r2SCAN gives fcc Au symmetric tilt Σ5 (210)/[001] GB with Cl solute (1 solute atom per 0.76 nm²) (remark: not checked against measurements) a surface segregation energy from a substitutional site in bulk Au, solute left at its as-cleaved site (negative if bound) of -2.08 eV.